Calculated properties

formula & case & theory & remark & core-level C 1s binding-energy shift (relative to C bonded to 3 H and C in gaseous APTES) [eV] \\
\hline
amorphous SiO$_{2}$ with 4.1 OH groups/nm² & C atom (in a molecule with no bond to the surface; bonded to 3 H and C; 2.9 Å above the adsorbate-free surface's top heavy atom) of intact adsorbed (3-aminopropyl)triethoxysilane, surface coverage 0.69 nm⁻² & HSE06 ΔSCF on r²SCAN+rVV10 geometries & not checked against measurements; one small patch, and a learned potential made the glass; the surface is metastable, as it has a lower form & 0.71 \\